Calculated properties

UIr3 (space group Pm-3m), (111) surface, 11.6 Å film by LDA+SOC -> E_vac − E_F 4.62 eV
MoPt (space group Pmma), (110) surface, 8.1 Å film by DFT (LDA) -> electronic density of states near the Fermi level (within about 0.2 eV) 0.978 states/eV per atom
CoIrGe2 (space group Fm-3m) by optB86b-vdW+SOC -> electronic density of states near the Fermi level (within about 0.2 eV) 0.696 states/eV per atom, largest atomic spin magnetic moment 1.105 Bohr magnetons, highest atom-resolved orbital moment m_L in absolute value 0.031 Bohr magnetons
ordered CaCuAs0.5Sb0.5 (space group P-6m2), (11-20) face, slab thickness = 8.6 Å by HSEsol -> calculated E_gap 1.23 eV
La3Rh2C2N3 (space group I4/mmm), O substituting for C, 1 in 10 by DFT-PBEsol -> substitutional energy -0.18 eV
InAg2Ca (space group Fm-3m), (110) face, slab thickness = 9.8 Å by r2SCAN+D3(BJ)-ATM -> electronic density of states near the Fermi level (within about 0.2 eV) 0.476 states/eV per atom
Ga2Mo2Hf, (100)-oriented film, ca. 10 Å thick, in the ordered crystal's own setting by DFT-HSE06 -> calculated E_gap 0.00 eV
YNbN2 (space group Pnma), neutral N vacancy (next to 3 Nb and 3 Y), 32-atom cell by DFT-HSE06 -> electronic density of states near the Fermi level (within about 0.4 eV) 0.252 states/eV per atom